First-principles data

Task: estimate the DFT (r2SCAN) result for Hf2VNbN4 in P3m1.
Answer: average DOS within approximately ±0.2 eV of the Fermi level 0.333 states/eV per atom

Task: estimate the DFT (r2SCAN) result for Ti4Ta4CrMo in P-1 (-1.2% biaxial strain in the (001) plane).
Answer: average DOS within approximately ±0.2 eV of the Fermi level 1.172 states/eV per atom, strain energy E_s 4.212 meV/atom and half-trace of the in-plane stress tensor (compression negative) -3.353 GPa

Task: estimate the DFT (PBEsol) result for TiRu2P2 in I4/mmm (cell parameters taken from ScRu2P2).
Answer: average DOS within approximately ±0.2 eV of the Fermi level 0.564 states/eV per atom, orientationally averaged unscreened plasma frequency 4.183 eV, bare in-plane plasma frequency ω_p,ab 3.731 eV, intraband plasma frequency ω_p (E ∥ c) 4.965 eV, direction-averaged ρλ 12.61 10⁻¹⁶ Ω m² and product of resistivity and electron mean free path in the ab plane 14.88 10⁻¹⁶ Ω m²

Q: What does DFT-LDA give for SrZr2Pt2 in I4/mmm?
A: The average DOS within approximately ±0.2 eV of the Fermi level is 0.509 states/eV per atom.

Q: What does hybrid DFT (HSE06) give for Y3As2Bi in P-3m1 (biaxial ε_∥ = +1.6%, (0001) plane)?
A: The average DOS within approximately ±0.2 eV of the Fermi level is 0.116 states/eV per atom, the strain energy E_s is 4.854 meV/atom and the half-trace of the in-plane stress tensor (compression negative) is 1.836 GPa.

Q: What does LDA (VWN) give for InAuSn in F-43m (cell parameters taken from InNiSn)?
A: The average DOS within approximately ±0.2 eV of the Fermi level is 0.257 states/eV per atom and the mean carrier speed at the Fermi energy is 11.48 10⁵ m/s.

Task: estimate the HSE03 result for Rh in P63/mmc (+2% biaxial strain in the (0001) plane).
Answer: average DOS within approximately ±0.2 eV of the Fermi level 1.258 states/eV per atom and mean carrier speed at the Fermi energy 4.136 10⁵ m/s

Q: What does DFT (r2SCAN) give for Ti2ZnN in P63/mmc (+2.4% uniaxial strain along [1-100])?
A: The average DOS within approximately ±0.2 eV of the Fermi level is 0.456 states/eV per atom, the strain energy E_s is 6.268 meV/atom and the uniaxial stress (tension positive) is 6.586 GPa.

Task: estimate the optB88-vdW result for ZrTiSe4 in P2/m (-1% [010] uniaxial strain).
Answer: average DOS within approximately ±0.2 eV of the Fermi level 0.210 states/eV per atom

Task: estimate the DFT (r2SCAN) result for AgAsSe in P-3m1 (on the lattice of CuAsSe).
Answer: average DOS within approximately ±0.2 eV of the Fermi level 0.339 states/eV per atom, orientationally averaged unscreened plasma frequency 3.377 eV, bare in-plane plasma frequency ω_p,ab 3.837 eV, intraband plasma frequency ω_p (E ∥ c) 2.180 eV, direction-averaged ρλ 23.23 10⁻¹⁶ Ω m² and product of resistivity and electron mean free path in the ab plane 18.48 10⁻¹⁶ Ω m²

Task: estimate the DFT-LDA result for ZrSn2Se4Te2 in P3m1 ((0001) in-plane biaxial strain of +1.5%, no out-of-plane cell relaxation).
Answer: average DOS within approximately ±0.2 eV of the Fermi level 0.180 states/eV per atom, strain energy E_s 4.400 meV/atom and half-trace of the in-plane stress tensor (compression negative) 1.730 GPa

Task: estimate the DFT (PBEsol) result for BaLaMnO4 in I4mm.
Answer: average DOS within approximately ±0.2 eV of the Fermi level 0.168 states/eV per atom, DOS spin polarization near E_F 46.99 %, G_Hill 55.40 GPa, modulus of elasticity (Hill average) 145.1 GPa, second-order elastic constant C11 218.7 GPa and second-order elastic constant C12 79.63 GPa

Q: What does GAM give for TaWMoAs3 in R3 (on the lattice of TaWMoP3)?
A: The average DOS within approximately ±0.2 eV of the Fermi level is 0.441 states/eV per atom.

Q: What does HSEsol give for Mg3Y in Pm-3m?
A: The average DOS within approximately ±0.2 eV of the Fermi level is 0.673 states/eV per atom and the mean carrier speed at the Fermi energy is 5.839 10⁵ m/s.

Task: estimate the DFT-LDA result for Sr2ZnGa3 in Cm.
Answer: average DOS within approximately ±0.2 eV of the Fermi level 0.380 states/eV per atom

Task: estimate the hybrid DFT (HSE06) result for Co4Ni in Immm (remark: doubtful: the cell isn't fully relaxed).
Answer: average DOS within approximately ±0.2 eV of the Fermi level 0.313 states/eV per atom, DOS spin polarization near E_F -32.50 % and largest local spin magnetic moment μ_spin 2.131 Bohr magnetons